Calculated properties

Within r²SCAN+rVV10, ZrWMoO7 (P21) is found to have a net magnetic moment μ of 0.00 Bohr magnetons per atom.
Tl2In2Se3 (P21/c) was studied in a learned potential, quasi-harmonic to first order, on a structure that the potential relaxed and DFT didn't, where its average linear thermal expansion coefficient at 300 K (machine-learning potential) equals 16.6 ppm/°C, its linear thermal expansivity α averaged over 300–1000 K with a machine-learned force field equals 16.9 ppm/°C, its thermodynamic Grüneisen parameter at 300 K computed with a machine-learned interatomic potential equals 1.07 and its αV KT (300 K, ML potential) equals 1.49 MPa/K.
ThFe2B2 (P6222) was studied in DFT (r2SCAN), where its shear modulus of elasticity equals 63 GPa and its Young's modulus E equals 169 GPa.
Within r²SCAN+U, Li3Cu3Ni2O8 (R-3m) is found to have a shear modulus of elasticity of 88 GPa and a Young's modulus E of 221 GPa.
cooperite (platinum(II) sulfide) was studied in r²SCAN+rVV10, where its formation enthalpy equals -0.52 eV atom⁻¹. As measured, PtS (P42/mmc) has a formation enthalpy of -81.6 kJ/mol, or -0.423 eV/atom (cooperite).
Ag5AlS4 (P21) was studied in r²SCAN+rVV10, where its calculated density equals 5.72 g/cm3, its energy relative to the most stable decomposition products equals 29 meV per atom and its E_coh per atom equals 3.59 eV atom⁻¹.
Within DFT (r2SCAN), the (210) facet of yttrium arsenide (F-43m) (remark: perhaps lowered by a distortion) is found to have a surface formation energy of 0.99 J m-2.
Within r²SCAN+rVV10, Mg9SiSb2N2 (P-3m1) is found to have a volume per atom of 17.3 A^3/atom.
Within DFT (r2SCAN), Ga2ZrO3 (P-3) is found to have a formation enthalpy of -2.07 eV atom⁻¹.
Fe4Pt5 (I4/mmm) was studied in DFT (r2SCAN) (remark: the magnetic order is undecided), where its net magnetic moment μ equals 1.66 Bohr magnetons per atom.
Within r²SCAN+rVV10, YRhGaSb3 (I4/mmm) (remark: the magnetic order is undecided) is found to have a highest magnetic moment on any atom of 0.41 Bohr magnetons, a saturation magnetization of 0.05 T, an absolute spin polarisation at the Fermi level of 42 % and an energy of the lowest non-ferromagnetic order relative to the ferromagnetic state of 0.0 meV per magnetic atom.
Within r²SCAN+U, MgNi4O8 (R-3m) is found to have a highest magnetic moment on any atom of 1.70 Bohr magnetons, a saturation magnetization of 0.00 T and an energy of the lowest non-ferromagnetic order relative to the ferromagnetic state of -5 meV per magnetic atom.
Within DFT (r2SCAN), Sc7N (P-3m1) (remark: the magnetic order is undecided) is found to have a net magnetic moment μ of 0.50 Bohr magnetons per atom.
Ti2TaC (P63/mmc) was studied in DFT (r2SCAN), where its calculated density equals 8.39 g/cm3, its energy relative to the most stable decomposition products equals 97 meV per atom, its E_coh per atom equals 6.70 eV atom⁻¹ and its electronic DOS g(EF) equals 0.88 per eV per atom.
Within r²SCAN+U, Li2Ba5W2TeO15 (P63mc) is found to have a volume per atom of 13.8 A^3/atom.
Within r²SCAN+U, Sc2Ti3IrO12 (P312) is found to have a volume per atom of 11.2 A^3/atom.
Within DFT (PBEsol), the (011) facet of Li4Co4RuSi (P2/m) (remark: perhaps lowered by a distortion) is found to have a surface formation energy of 1.05 J m-2.
Within DFT (r2SCAN), Zr9Nb11Si16 (P-1) (NM calculation) is found to have a calculated density of 6.29 g/cm3, an E_coh per atom of 6.39 eV atom⁻¹ and an electronic DOS g(EF) of 0.336 per eV per atom.
Co2NbMoS6 (R-3m) was studied in r²SCAN+rVV10, where its calculated density equals 5.05 g/cm3, its E_coh per atom equals 4.98 eV atom⁻¹ and its electronic DOS g(EF) equals 0.177 per eV per atom.
Within DFT (r2SCAN), ScNb3Mn4Be4 (P-4m2) is found to have a calculated density of 6.11 g/cm3, an E_coh per atom of 4.37 eV atom⁻¹ and an electronic DOS g(EF) of 0.616 per eV per atom.
Within DFT (r2SCAN), LaMoN3 (I23) (NM calculation) is found to have a calculated density of 7.06 g/cm3 and an E_coh per atom of 5.83 eV atom⁻¹.
Ca2ZnIrO6 (P21/c) was studied in DFT (r2SCAN), where its net magnetic moment μ equals 0.00 Bohr magnetons per atom.
CaAl2HfO6 (C2/c) was studied in DFT (r2SCAN), where its volume per atom equals 12.1 A^3/atom.
Within r²SCAN+rVV10, NiScSe (P3) is found to have a calculated electronic band gap of 0.00 eV.